compound	space group	system	functional	remark	result
transition structure for formation of MoH(CH2CHCH2)3 and BH2CH2CHCH2 via gas-phase ligand exchange of Mo(CH2CHCH2)4 with BH3	-	step 1 of 2 on the singlet surface	ωB97X-D3(BJ)	-	B-C distance (bond that the reaction forms) 1.66 Å; B-C Mayer bond order (bond that the reaction forms) 0.82
SiO2 on Si(111) (model 2)	-	Si dangling bond (backed by three Si, a centre of the Pb family) (charge +1; 2.0 Å into the Si from the interface; nearest its centre are Si at 0.0 Å, Si at 2.3 Å and Si at 2.3 Å) in a stack	PBEsol on HSE06 geometries	atoms' shifts narrowly missed their lab check; one small model of the interface	initial-state Si 2p binding-energy shift caused by the defect (one atom 0.0 Å from the defect's centre) 1.34 eV; initial-state Si 2p binding-energy shift caused by the defect (mean over 3 atoms 2.3 Å from the defect's centre) 0.56 eV; initial-state Si 2p binding-energy shift caused by the defect (mean over 2 atoms 3.4 Å from the defect's centre) 0.45 eV; initial-state Si 2p binding-energy shift caused by the defect (one atom 3.6 Å from the defect's centre) 0.44 eV; initial-state Si 2p binding-energy shift caused by the defect (one atom 3.7 Å from the defect's centre) 0.35 eV; initial-state Si 2p binding-energy shift caused by the defect (one atom 3.8 Å from the defect's centre) 0.37 eV
the gas-phase dissociative electron attachment e⁻ + LaH(NEtMe)2 → La(NEtMe)2 + H⁻	-	-	ωB97M-V//ωB97X-D3(BJ)	not checked against measurements	thermochemical threshold energy at 0 K 2.29 eV
OH-terminated SiO2(101) (α-cristobalite, single silanols, 4.9 OH nm⁻²)	-	etch step (*O)SiCl3 + HF(g) → *OH + SiCl3F(g) (HF breaking the last Si-O back bond; once the site has reacted with 2 HCl), lateral cell size: 1.63 nm²	r2SCAN+rVV10	not checked against measurements	adsorption energy before reaction (negative if bound) -0.70 eV; reaction energy (from the separated reactants to the separated products) -0.05 eV; reaction energy (from the separated reactants to the adsorbed products, before desorption) -0.36 eV; desorption energy of the gaseous product 0.31 eV
O2 on F/H-terminated GaN(10-10) (one F atop every surface Ga, one H atop every surface N)	-	coverage 1.01 per nm², reacted: split into NOH (with NH from the surface, unbound) and O (on Ga), 1 O-O bond opened	ωB97M-V//r2SCAN+rVV10	not checked against measurements; other products may be lower	reactive adsorption energy from the gas (negative if exothermic) -1.38 eV
N diffusion along the coincidence interface of Ru(0001) with N-terminated TiN(111)	-	16:13 heterointerface supercell, azimuthal angle 13.9°, misfit strain of 0.3% and 0.3% accommodated in TiN	RPBE	the same calculation in r2SCAN missed its lab check; an idealized interface; some host atoms leave their sites in the lowest form	migration barrier of the interstitial N (along [2-1-10]) 1.58 eV; migration barrier of the interstitial N (along [01-10]) 1.58 eV
Al3Ru2	I4/mmm	vacancy-assisted Hf migration, substituting for Al, as a complex with a vacant Al site	RPBE on r2SCAN geometries	not checked against measurements; a lower, disordered structure isn't counted	solute-vacancy binding energy (positive if they attract) 0.01 eV
gaseous InCl(OH)	-	name: chloro(hydroxo)indium	binary-encounter-Bethe (BEB) theory on G0W0 levels//ωB97X-D3(BJ)	not checked against measurements	electron energy at the peak of the ionization cross section 78 eV
fluorinated ZnO(10-10) (wurtzite) with F at 11.9 per nm²	-	Si atom (in Cl3Si; bonded to 3 Cl, and to O of the surface) of reacted SiCl4 (split into Cl3Si (on O) and Cl (on Zn)), areal coverage of 0.75 per square nanometer	HSE06 ΔSCF on r2SCAN+rVV10 geometries	not checked against measurements; the surface is metastable, as it has a lower form; other products may be lower	core-level Si 2p3/2 binding-energy shift (relative to Si bonded to 4 Cl in gaseous SiCl4) -0.10 eV
one calcium atom on free-standing monolayer 1H-MoTe2 with oxygen in place of one tellurium of the upper face	-	at the saddle point for penetration through the sheet	r2SCAN+rVV10	-	deformation energy of the sheet 4.71 eV
WN	Pm-3m	Be on the N site (Be_N)	PBEsol on r2SCAN geometries	not checked against measurements	solution energy (against bulk Be and N2) 1.99 eV
Ru(acac)3* ⟶ Ru(CH3C(O)CHC(CH2)O)(acac)2* + H* over Ru(10-15) at a precoverage of 10.6 B nm⁻²	-	1.69 nm² cell, acac: acetylacetonate	harmonic transition-state theory on optB88-vdW//rev-vdW-DF2	the same calculation in rev-vdW-DF2 missed its lab check on clean surfaces' barriers; the surface itself rearranges; the search may have missed a lower arrangement of the layer; may be too fast, as any rise to the separated fragments isn't counted	log10 of the reaction probability per collision from the gas (300 °C) 0.0
gas-phase insertion MoH2(EtCp)2 + SiH2 → MoH(EtCp)2(SiH3)	-	-	PW6B95-D3(BJ)//ωB97X-D3(BJ)	the same calculation in ωB97M-V missed its lab check on activation energies	transition-state enthalpy at 298 K (relative to the separated reactants, singlet path, step 2 of 2) -105.5 kJ/mol
Ru impurity at the coincidence-matched Rh(111)/Ta(110) (bcc) heterointerface	-	substituting on the most compressed Rh site, solute coverage 1 atom/0.75 nm², coincidence of 6:5 surface cells, twist angle 19.5°, in-plane strain in Ta of -0.4% and -2.4%	r2SCAN	not checked against measurements; an idealized interface, with no sites tried inside the Ta	segregation energy from a substitutional site in bulk Rh (negative if bound) 0.06 eV
AlH(CH3)2* dissociation to AlH(CH3)* and CH3* on the Al-terminated Al3Ta(110) surface at a precoverage of 7.2 Br nm⁻²	-	periodic surface cell of 1.4 square nanometres	RPBE//rev-vdW-DF2	the layer has a lower arrangement that the search missed; the surface itself rearranges; counts from the reactant's rearranged layer; the top may be too high, as its layer is in a higher form than the reactant's; may include a further rebuilding of the surface; it binds differently on the clean surface	energy of the transition state less that on the clean surface, both relative to the gas 1.21 eV
interstitial Mg in a-C:H (36 at.% H)	-	EF − E_VBM = Eg/2	r2SCAN	not checked against measurements; the glass is a bond-switching model; no lower charge was tried	most stable charge state 0.00 e
the gas-phase dissociative electron attachment e⁻ + SiCl3(OSiMe3) → SiCl3⁻ + OSiMe3	-	-	CCSD(T)//ωB97X-D3(BJ)	not checked against measurements	thermochemical threshold energy at 0 K 3.10 eV
amorphous In-Zn oxide (In:Zn = 2:1)	-	In atom (neighbours O at 2.01, 2.12, 2.34, 2.46 and 2.57 Å; H at 1.73 Å; nearest metal Zn at 3.09 Å; 1.73 Å from the defect) at interstitial H (charge -1; as H on metal; nearest metals In at 1.7 Å, Zn at 1.8 Å, In at 2.1 Å, In at 3.3 Å and In at 3.4 Å)	LAK ΔSCF on r2SCAN geometries	not checked against measurements; a learned potential made the glass; usually not the lowest form at this charge; without the cell's charged background, about 0.2 eV higher per unit of positive charge	core-level In 3d binding-energy shift (relative to its element's mean in the defect-free film) -0.11 eV
reactant complex of the gas-phase abstraction Rh(MeCp)(chd) + Br → Rh(cyclo[C(CH2)CHCHCHCH])(chd) + HBr	-	doublet; chd: 1,3-cyclohexadiene	PBE0-D3(BJ)//ωB97X-D3(BJ)	not checked against measurements	enthalpy at 298 K relative to the separated reactants -105.2 kJ/mol
restructured bare β-Ga2O3(010) surface	-	recoil ejection of O from the surface, 25° off-normal (outward) kick at a random open azimuth to the topmost O with 2 O-Ga bonds to the surface, 9.37 eV, one trajectory, 1.37 nm² cell, 0 K	r2SCAN molecular dynamics	-	kinetic energy of the O along the normal (at 73.08 fs) 0.52 eV
Cu	Fm-3m	cleavage through a sheet of In on Cu sites in the (111) plane, 9.04 In per nm² or 1 per 2 primitive cells of the plane, neutral cell, cut between atomic planes 2.06 Å apart	r2SCAN	-	rigid separation energy (rigidly separated, far apart) 1.782 J/m²
Rh(C2H4)2(acetylacetonato) complex on Rh(211) pre-dosed with 7.9 NH per nm²	-	1.78 nm² cell, acac: acetylacetonate	rev-vdW-DF2	this method missed its lab check on clean surfaces; it binds differently on the clean surface	change in adsorption energy from the clean surface (positive if weaker) 1.52 eV
gas-phase protolysis Mo(CH2CHCH2)Cp(CO)2 + CH3CH(CH3)OH → Mo(CH3CH(CH3)O)Cp(CO)2 + CH3CHCH2	-	-	ωB97M-V//ωB97X-D3(BJ)	-	Eckart tunneling factor at the highest transition state (100 °C) 3.3; Eckart tunneling factor at the highest transition state (200 °C) 2; Eckart tunneling factor at the highest transition state (300 °C) 1.6; Eckart tunneling factor at the highest transition state (400 °C) 1.4
Al2MgO4 spinel	-	Pb on the Al site (Pb_Al), under the most favourable growth conditions for the dopant, Δμ_Pb = -1.39 eV and Δμ_Al = -6.77 eV relative to the elemental phases	r2SCAN with HSE06 band edges	an unsure finite-size correction; not checked against measurements	formation energy with Fermi level at valence band top (charge -3) 22.04 eV